Simulation summary

According to HSE06, rhombohedral silver gold indium oxide AgAu$_{3}$In$_{4}$O$_{8}$ [R$\bar{3}$m, #166] has a heat of formation of -1.03 eV atom⁻¹.
At the SCAN+rVV10 level, Al substituting for Ge (site 2 of 3) in Y2AgNi3Ge4 [C222] (1 in 12) (remark: doubtful: it includes the strain energy of another functional's geometry) shows a substitutional energy of -0.21 eV.
According to vdW-DF-cx, a Bi atom occupying a Pt lattice site in monoclinic PtTeCl$_{2}$ [P2$_{1}$/m, #11] (substitution level 1/8) has a total magnetic moment per cell of 1 μ_B and a max. atomic spin moment m$_{s}$ of 0.515 μ_B.
According to HSE06, La3Pd2Pt2Ga4 [Immm] has a calculated E$_{gap}$ of 0.00 eV.
At the r2SCAN+rVV10 level, the cubic Mn-Rh-Ga compound MnRh$_{2}$Ga(1 1 0) surface [Fm$\bar{3}$m, #225] (6.3 Å slab) shows a calculated E$_{gap}$ of 0.00 eV.
At the PBEsol level, trigonal scandium aluminum indium nitride ScAl$_{2}$In$_{3}$N$_{6}$ [P31m, #157] shows a calculated E$_{gap}$ of 1.30 eV.
At the SevenNet-l3i5 (machine-learned potential) level, monoclinic Fe-Co-Pt compound FeCoPt$_{2}$ [Cm, #8] shows a cell volume per atom of 13.5 Å³ per atom.
At the HSE06 level, the orthorhombic Sr-Ag-In-Ga compound SrAg$_{2}$InGa(0 1 0) surface [Imm2, #44] (6.7 Å slab) shows a D(E) averaged from about 0.2 eV below to about 0.2 eV above E$_{F}$ of 0.357 states/eV per atom.
At the r2SCAN+SOC level, the rhombohedral barium hafnium arsenide BaHfAs$_{2}$(11$\bar{2}$0) surface [R$\bar{3}$m, #166] (10.0 Å slab) shows a D(E) averaged from about 0.2 eV below to about 0.2 eV above E$_{F}$ of 0.153 states/eV per atom.
At the HSE06 level, hexagonal scandium iron indium germanide Sc$_{3}$FeIn$_{3}$Ge$_{2}$ [P$\bar{6}$2m, #189] (remark: doubtful: it includes the strain energy of another functional's geometry) shows a heat of formation of -0.35 eV atom⁻¹.
At the BEEF-vdW level, a thin (100)-oriented layer of yttrium iron germanide YFe$_{4}$Ge$_{2}$ (roughly 7 angstroms thick) shows an electron work function of 4.67 eV.
According to optB88-vdW, a thin (100)-oriented layer of palladium nickel phosphide PdNiP (thickness t ≈ 14 Å (ordered-cell indices)) has an electron work function of 5.27 eV.
At the DD-r2SCANH level, a La atom occupying an Y lattice site (site 1 of 2) in monoclinic yttrium scandium indium nitride Y$_{3}$Sc$_{2}$InN$_{6}$ [C2/m, #12] (substitution level 1/9) (remark: doubtful: the cells may differ in a second way, such as a distortion that only some of them made, so their differences needn't come from the stated change) shows a calculated widest band gap in the vicinity of the Fermi level of 1.805 eV and a calculated electronic gap between occupied and empty levels of 1.805 eV.
At the vdW-DF level, tetragonal niobium molybdenum silicide Nb$_{2}$MoSi$_{2}$ [P4/mbm, #127] (remark: doubtful: it includes the strain energy of another functional's geometry) shows a heat of formation of -0.39 eV atom⁻¹.
According to r²SCAN, Be6NiZn [R-3m] has a cell volume per atom of 8.9 Å³ per atom.
According to PET-OMAD-S (machine-learned potential), the monoclinic nickel gold silicide Ni$_{4}$Au$_{2}$Si$_{7}$(0 0 1) surface [C2/m, #12] (14.9 Å slab) has a surface energy γ of 1.86 J/m².
At the HSE06 level, monoclinic Ag$_{3}$SbS$_{2}$Se$_{2}$ [C2, #5] (remark: doubtful) shows a calculated widest band gap in the vicinity of the Fermi level of 0.884 eV.
At the PET-OMAD-S (machine-learned potential) level, the (001) surface of Au5Cu2 [C2/c] (10.9 Å film) (remark: doubtful: the cells may differ in a second way, such as a distortion that only some of them made, so their differences needn't come from the stated change) shows a surface energy γ of 1.21 J/m².
According to r²SCAN, a neutral Pd interstitial in Pd2Te3 [R-3m] (35-atom cell) has a D(E) averaged from about 0.4 eV below to about 0.4 eV above E$_{F}$ of 0.516 states/eV per atom.
At the r²SCAN level, Se substituting for In in CuAu-ordered CuInS2 [P-4m2] (1 in 8) shows a lattice parameter a of 3.932 Å, a c-axis lattice parameter of 5.518 Å, a mean dopant–neighbour distance over the 4 closest atoms of 2.657 Å and a change in cell volume per atom of 0.504 %.
At the PBEsol+D3(BJ) level, the (11-20) surface of Hg2ZnSe3 [P3m1] (6.3 Å film) shows a VBM depth below vacuum of 5.46 eV.
According to r²SCAN, a neutral missing In atom in tetragonal Pd-Cu-In compound PdCu$_{2}$In [P4/mmm, #123] (32-atom supercell) has an average nearest-neighbor outward relaxation at the defect site of -0.083 Å and a maximum atomic displacement in the host lattice of 0.104 Å.
At the PBEsol level, a S atom occupying a Cl lattice site (4-fold site) in orthorhombic potassium cadmium chloride KCdCl$_{3}$ [Imma, #74] (substitution level 1/18) shows a total magnetic moment per cell of 1 μ_B and a max. atomic spin moment m$_{s}$ of 0.589 μ_B.
At the MACE-MPA-0 (machine-learned potential) level, NbNi2Al5 [I4/mmm] shows a lowest ω$_{opt}$(Γ) (< 0 if imaginary) of 136.6 cm⁻¹.